With HSE06-D3(BJ)//r2SCAN+rVV10, we obtain for the reaction C2H4(g) → C2H4* (addition to dangling bonds; one C atom bonds to each site) at neighbouring atoms of two dimers in one row (bare Si and bare Si) on clean Si(001)-2x1 (2.36 nm² cell) (remark: not checked against measurements) a reactant adsorption energy (negative if bound) of -0.86 eV.

With ωB97M-V//r2SCAN+rVV10, we obtain for the reaction O-Ru(EtCp)* + N2H4 → O-Ru(NHNH2)* + EtCpH (co-reactant's ligand exchange; following O-H* + Ru(EtCp)(dmpd) → O-Ru(EtCp)* + Hdmpd; the grafted Ru is bonded to one O and one OH of the surface; dmpd = 2,4-dimethylpentadienyl) on α-cristobalite SiO2(101) with 4.9 single Si-OH groups per nm² (1.63 nm² cell) (remark: not checked against measurements; the reference surface relaxed to a lower form) a reactant adsorption energy (negative if bound) of -1.36 eV, an energy of the separated products relative to the separated reactants of 2.53 eV, a reaction energy ΔE, separated reactants → separated products, at the most favorable site found of 2.09 eV, an E_rxn with the gaseous product still adsorbed, relative to the separated reactants of 0.27 eV and an energy required to desorb the gaseous product of 2.27 eV.